{"formula": "trigonal Ga2Fe6B", "sg": "P31m", "case": "neutral gallium vacancy defect (VGa), 27-atom simulation cell", "xc": "r2SCAN meta-GGA", "DOS within ~0.4 eV of EF [states/eV per atom]": 0.441, "spin polarization ratio near the Fermi energy [%]": -45.18, "highest spin magnetic moment among all atomic sites [μB]": 2.865}
{"formula": "tetragonal PdCo4Se8", "sg": "I-4m2", "case": "zinc at the cobalt position (ZnCo), on 1 of 8 sublattice sites", "xc": "DFT-LDA", "DOS within ~0.4 eV of EF [states/eV per atom]": 0.699}
{"formula": "triclinic VWS2Se2", "sg": "P1", "case": "arsenic at the sulfur position (As_S) (site 4 of 4), on 1 of 8 sublattice sites", "xc": "v2-sregTM", "remark": "doubtful: the cell may not be fully relaxed", "DOS within ~0.4 eV of EF [states/eV per atom]": 0.581}
{"formula": "hexagonal Zn2Ni3La", "sg": "P6/mmm", "case": "neutral lanthanum vacancy defect (VLa), 36-atom simulation cell", "xc": "HSE06 hybrid DFT", "DOS within ~0.4 eV of EF [states/eV per atom]": 0.335}
{"formula": "orthorhombic Y3Si", "sg": "Pnma", "case": "neutral yttrium vacancy defect (VY) (3-fold site), 32-atom simulation cell", "xc": "r²SCAN+rVV10", "DOS within ~0.4 eV of EF [states/eV per atom]": 1.090}
{"formula": "Ga2B3N3As2", "sg": "Cm", "xc": "DFT (PBEsol)", "DOS within ~0.4 eV of EF [states/eV per atom]": 0.159}
{"formula": "orthorhombic SnCoCuSe4", "sg": "Imma", "xc": "DFT-LDA", "DOS within ~0.4 eV of EF [states/eV per atom]": 0.434}
{"formula": "rhombohedral Ni3RuLa2", "sg": "R-3m", "case": "calcium at the lanthanum position (CaLa), on 1 of 8 sublattice sites", "xc": "HISS+SOC", "DOS within ~0.4 eV of EF [states/eV per atom]": 0.502}
{"formula": "hexagonal Zr5HfN6", "sg": "P-6m2", "case": "scandium at the zirconium position (ScZr) (site 1 of 3), on 1 of 20 sublattice sites", "xc": "HSE12", "DOS within ~0.4 eV of EF [states/eV per atom]": 0.184}
{"formula": "tetragonal In8ZnMg2", "sg": "P4/mmm", "case": "neutral zinc on the magnesium site (ZnMg), 33-atom simulation cell", "xc": "N12", "DOS within ~0.4 eV of EF [states/eV per atom]": 0.437}
{"formula": "cubic Pb3Y", "sg": "Pm-3m", "case": "calcium at the yttrium position (CaY), doped with 25% calcium", "xc": "revTPSS", "DOS within ~0.4 eV of EF [states/eV per atom]": 0.541}
{"formula": "monoclinic NiNbHfGe2", "sg": "C2/m", "case": "copper at the nickel position (CuNi), on 1 of 6 sublattice sites", "xc": "r²SCAN+rVV10", "DOS within ~0.4 eV of EF [states/eV per atom]": 0.448}
{"formula": "tetragonal AgIrCa2C", "sg": "P4/mmm", "case": "platinum at the silver position (PtAg), on 1 of 6 sublattice sites", "xc": "HSE12", "DOS within ~0.4 eV of EF [states/eV per atom]": 0.244}
{"formula": "cubic Ir4YCa", "sg": "F-43m", "case": "neutral iridium on the yttrium site (IrY), 24-atom simulation cell", "xc": "DFT (PBEsol)", "DOS within ~0.4 eV of EF [states/eV per atom]": 0.862}
{"formula": "NbNiSn", "sg": "F-43m", "case": "neutral Ni vacancy, 24-atom cell", "xc": "HSE06 hybrid DFT", "DOS within ~0.4 eV of EF [states/eV per atom]": 0.425}
{"formula": "Ca2Ni3As4", "sg": "P4mm", "xc": "SCAN+rVV10", "DOS within ~0.4 eV of EF [states/eV per atom]": 0.516}